crystal	theory	remark	activation barrier with respect to the separately adsorbed reactants [eV]
Langmuir–Hinshelwood step Al(CH₃)₃* + WO₂Cl₂* → Al(CH₃)₃Cl* + WO₂Cl* on W(110)	rev-vdW-DF2	this method missed its lab check; a pose with a barely broken bond is lower; close to its periodic image, so may depend on the cell's size; only an estimate, as no saddle converged; further bonds break past the saddle	1.74